First-principles data

r²SCAN run on oxygen vacancy with 2 incorporated fluorine atoms near the interface of amorphous HfO₂ on amorphous InGa₃Zn₂O₈, distance from interface 1 into the amorphous InGa₃Zn₂O₈: 6.3 Å (remark: one site in one model; a nearby site is lower; a lower state of another sort isn't counted; a lower structure may be missing; not checked against measurements) finished: binding energy, positive = bound, referenced to 2 separate F interstitial atoms 5.4 Å into the amorphous InGa₃Zn₂O₈, at EF = EV(a-InGa₃Zn₂O₈) = 0.40 eV, BE (positive if bound) vs. 2 separate interstitial F 5.4 Å into a-InGa₃Zn₂O₈, EF at the a-InGa₃Zn₂O₈ gap centre = 3.27 eV